Formula  Case  Method  Remark  Activation energy from the adsorbed state [eV]  Energy of the TS referenced to the separated reactants [eV]  Backward barrier from the adsorbed product state [eV]  Effective activation energy Ea,eff (largest uphill climb from any state to a later one, desorption included) [eV]
amorphous SiO2 with an OH coverage of 4.1 nm⁻²  etch step (*O)SiF3 + HCl(g) + H2O(g) → *OH + H2O(g) + SiClF3(g) (HCl breaking the last Si-O back bond, with H2O as the proton's relay; once the site has reacted with 2 HF), Si site with initial d(Si–F) = 1.56, 1.57, 1.57 Å and d(Si–O) = 1.60 Å, 1.45 nm² supercell  ωB97M-V//r²SCAN+rVV10 with a CCSD(T) cluster correction  r2SCAN+rVV10 missed its lab check on barriers; one patch of a glass that a learned potential made; one site of one small amorphous model; the surface is metastable, as it has a lower form  1.06  0.27  0.50  1.24